DFT results

Within r²SCAN+rVV10, tetragonal Rb4U3Se10 (space group I4/mmm) is found to have a mean Bader atomic volume of rubidium of 29.9 Å³, a mean Bader atomic volume of uranium of 19.3 Å³ and a mean Bader atomic volume of selenium of 38.6 Å³.
Within r²SCAN, ZrAuGaSn (space group Pmmm) is found to have a mean Bader atomic volume of zirconium of 15.1 Å³, a mean Bader atomic volume of gold of 23.1 Å³, a mean Bader atomic volume of gallium of 17.8 Å³ and a mean Bader atomic volume of tin of 21.1 Å³.
Within r²SCAN, monoclinic AlP2O6F (space group C2/c) is found to have a mean Bader atomic volume of aluminum of 3.3 Å³, a mean Bader atomic volume of phosphorus of 2.7 Å³, a mean Bader atomic volume of oxygen of 15.5 Å³ and a mean Bader atomic volume of fluorine of 17.1 Å³.
monoclinic MnPt4Cu (space group P21/m) was studied in r²SCAN, where its mean Bader atomic volume of manganese equals 9.8 Å³, its mean Bader atomic volume of platinum equals 16.7 Å³ and its mean Bader atomic volume of copper equals 10.7 Å³.
monoclinic W2Co3Rh3 (space group Pm) was studied in r²SCAN, where its mean Bader atomic volume of tungsten equals 13.4 Å³, its mean Bader atomic volume of cobalt equals 10.8 Å³ and its mean Bader atomic volume of rhodium equals 14.9 Å³.
Y6Ru5Zn (space group Immm) was studied in r²SCAN, where its mean Bader atomic volume of yttrium equals 14.8 Å³, its mean Bader atomic volume of ruthenium equals 25.8 Å³ and its mean Bader atomic volume of zinc equals 21.8 Å³.
Within r²SCAN+rVV10, triclinic C12H9NO3 (space group P-1) is found to have a mean Bader atomic volume of carbon of 10.9 Å³, a mean Bader atomic volume of hydrogen of 5.8 Å³, a mean Bader atomic volume of oxygen of 16.1 Å³ and a mean Bader atomic volume of nitrogen of 6.7 Å³.
Within r²SCAN+rVV10, monoclinic KI2 (space group C2/m) is found to have a mean Bader atomic volume of potassium of 22.4 Å³ and a mean Bader atomic volume of iodine of 53.0 Å³.